DFT results

Within PBEsol, Hf in place of Mo in the Mo(110)/Al2O3 (amorphous)/Mo(110) heterostructure with a surplus of 6.2 O per nm² (at interface 1, in the electrode monolayer next to the oxide, with 6 Mo–defect and 3 O–defect bonds, 8.9×10¹³ cm⁻²) (remark: one site in one model) is found to have a net atomic charge of Hf from Bader analysis of 1.69 e.